r²SCAN+rVV10 predicts that the reaction 1/2 N2(g) → N(surface) on initially bare Si(100), with buckled dimers (p(2×2)), after adsorbing 10.2 N per nm² (1.18 nm² cell) (remark: this method missed its lab check on metals; a rebuilt layer, which a real surface needn't reach) has a mean reaction energy (from zero up to this coverage) of -1.56 eV and a mean reaction energy (from 6.8 per nm² up to this coverage) of -1.88 eV.

HSE06//r²SCAN+rVV10 predicts that the reaction OH(surface) + 1/2 Cl2(g) → Cl(surface) + 1/2 O2(g) + 1/2 H2(g) on α-quartz SiO2(10-10) with 7.6 vicinal silanols per nm², after replacing 0.8 OH per nm² by Cl (A = 1.31 nm² per surface cell) (remark: not checked against measurements) has a mean reaction energy (from zero up to this coverage) of 2.21 eV.

r²SCAN+rVV10 predicts that the reaction HBr(g) → Br(surface) + 1/2 H2(g) on initially bare Rh(100), after adsorbing 3.5 Br per nm² (1.15 nm² cell) (remark: this method missed its lab check; its electronic state is in doubt) has a mean reaction energy (from zero up to this coverage) of -2.24 eV.

r²SCAN+rVV10 gives the reaction H(surface) + 1/2 F2(g) → F(surface) + 1/2 H2(g) on H-terminated 4H-SiC(000-1) (one H per top C) with 1.0 H per nm² replaced by F (A = 0.98 nm² per surface cell) (remark: this method missed its lab check on metals; on the hexagonally stacked one of this polytype's two terraces) a mean reaction energy (from zero up to this coverage) of -1.43 eV.

rev-vdW-DF2//r²SCAN+rVV10 predicts that the reaction HBr(g) → HBr(surface, split or whole) on initially bare rutile GeO2(110), after adsorbing 0.9 HBr per nm² (1.07 nm² cell) (remark: not checked against measurements; sensitive to the slab's thickness) has a mean reaction energy (from zero up to this coverage) of -1.65 eV.

HSE06//r²SCAN+rVV10 predicts that the reaction O(surface) + F2(g) → 2 F(surface) + 1/2 O2(g) on reconstructed, F-bearing fluorinated wurtzite ZnO(10-10) after substitution of F for O (1.5 O sites per nm², 2 F per site) (A = 1.34 nm² per surface cell) (remark: not checked against measurements; a rebuilt layer, which a real surface needn't reach) has a mean reaction energy (from zero up to this coverage) of -3.48 eV.

HSE06//r²SCAN+rVV10 gives the reaction O(surface) + 2 HF(g) → 2 F(surface) + H2O(g) on rearranged form of fluorinated α-Al2O3(1-102), with terminal F and bridging F, after replacing 0.8 O per nm² by 2 F each (A = 1.22 nm² per surface cell) (remark: not checked against measurements; a rebuilt layer, which a real surface needn't reach) a mean reaction energy (from zero up to this coverage) of -1.19 eV.

rev-vdW-DF2//r²SCAN+rVV10 gives the reaction N(g) → N(surface) on N adsorbed on clean Ru(10-10), coverage 17.4 nm⁻² (A = 0.92 nm² per surface cell) (remark: r2SCAN+rVV10 missed its lab check; a rebuilt layer, which a real surface needn't reach; r2SCAN+rVV10's magnetism here may be an artefact) a mean reaction energy (from zero up to this coverage) of -5.29 eV.

rev-vdW-DF2//r²SCAN+rVV10 predicts that the reaction 1/2 N2(g) → N(surface) on (010) face of orthorhombic NiSi (Pnma, b shortest), initially bare, with nitrogen adsorbed at an areal density of 3.5 atoms nm⁻² (A = 1.13 nm² per surface cell) (remark: not checked against measurements; a rebuilt layer, which a real surface needn't reach; the starting surface has a lower form) has a mean reaction energy (from zero up to this coverage) of -1.03 eV and a mean reaction energy (from 0.9 per nm² up to this coverage) of -1.05 eV.

r²SCAN+rVV10 predicts that the reaction HI(g) → I(surface) + 1/2 H2(g) on initially bare CoSi2(111), ending in a Si-Co-Si trilayer, after adsorbing 3.6 I per nm² (1.10 nm² cell) (remark: not checked against measurements) has a mean reaction energy (from zero up to this coverage) of -1.61 eV.

rev-vdW-DF2//r²SCAN+rVV10 gives the reaction 2 N(surface) + 3/2 O2(g) → 3 O(surface) + N2(g) on initially bare GaN(10-10), after replacing 2 N by 3 O at 2.0 places per nm² (0.99 nm² cell) (remark: not checked against measurements) a mean reaction energy (from zero up to this coverage) of -8.60 eV.

RPBE//r²SCAN+rVV10 gives the reaction H2O(g) → O(surface) + H2(g) on O adsorbed on clean Ag(111), coverage 6.9 nm⁻² (A = 0.86 nm² per surface cell) (remark: r2SCAN+rVV10 missed its lab check; a rebuilt layer, which a real surface needn't reach) a mean reaction energy (from zero up to this coverage) of 2.23 eV.